{"compound": "CuNi3Pt2", "space_group": "P2/m", "system": "(001)-oriented surface, 18.7 Å thick", "method": "PBE", "remark": "doubtful: it includes the strain energy of another functional's geometry", "surface energy [J/m²]": 1.38}
{"compound": "monoclinic Y2O3", "space_group": "C2/m", "system": "(100) surface, 4.5 Å film", "expt.": "Y2O3 (monoclinic, C2/m): mean surface energy 2.78 J/m² (surface enthalpy)", "method": "r2SCAN", "remark": "doubtful: it includes the strain energy of another functional's geometry", "surface energy [J/m²]": 1.38}
{"compound": "Sn2Nb", "space_group": "Fddd", "system": "(010)-oriented surface, 9.8 Å thick", "method": "PBEsol", "surface energy [J/m²]": 1.31}
{"compound": "FeCo", "space_group": "Cmmm", "system": "(010)-oriented surface, 16.0 Å thick", "method": "RPBE", "remark": "doubtful: it includes the strain energy of another functional's geometry", "surface energy [J/m²]": 2.24}
{"compound": "Ga2NbTi", "space_group": "Pmmm", "system": "(110)-oriented surface, 9.1 Å thick", "method": "MACE-MPA-0 (machine-learned potential)", "surface energy [J/m²]": 1.51}
{"compound": "AlFeF5", "space_group": "Immm", "system": "(100)-oriented surface, 3.6 Å thick", "method": "vdW-DF-C09", "remark": "doubtful: it includes the strain energy of another functional's geometry", "surface energy [J/m²]": 0.74}
{"compound": "WTa", "space_group": "Cmmm", "system": "(100)-oriented surface, 11.2 Å thick", "method": "PBEsol", "surface energy [J/m²]": 3.80}
{"compound": "α-cristobalite-like carbon dioxide", "space_group": "P4_12_12", "system": "(001)-oriented surface, 16.9 Å thick", "method": "r2SCAN+D3(BJ)", "surface energy [J/m²]": -0.40}
{"compound": "NbSiAs", "space_group": "P4/nmm", "system": "(100) surface, 10.5 Å film", "method": "r2SCAN", "remark": "doubtful: it includes the strain energy of another functional's geometry", "surface energy [J/m²]": 1.96}
{"compound": "Ni2GeSi", "space_group": "P21/m", "system": "(001) surface, 17.0 Å film", "method": "PBEsol", "surface energy [J/m²]": 1.63}
{"compound": "GaIn3N4", "space_group": "Cm", "system": "(010)-oriented surface, 5.2 Å thick", "method": "PBEsol", "surface energy [J/m²]": 1.51}
{"compound": "GaAuTe2", "space_group": "P3m1", "system": "(11-20)-oriented surface, 4.4 Å thick", "method": "PET-MAD-S 1.6 (machine-learned potential)", "surface energy [J/m²]": 0.09}